hybrid DFT (HSE06) predicts that Pt2SnGeSe2 (space group P21) has an average distance between Sn and its 4 nearest neighbours of 2.601 angstrom and an average distance between Ge and its 4 nearest neighbours of 2.509 angstrom.